Simulation summary

Cd2STe in Pmn2_1, orthorhombic, at 1.5 GPa by PBEsol => volume 28.2 Å³/atom
TiSi3C4 in R3m by PBEsol => volume 10.9 Å³/atom
RuNiMo in P-6m2, hexagonal by PBEsol => volume 13.2 Å³/atom
In2CdPd9 in P-3m1, trigonal by HSE06 => volume 16.0 Å³/atom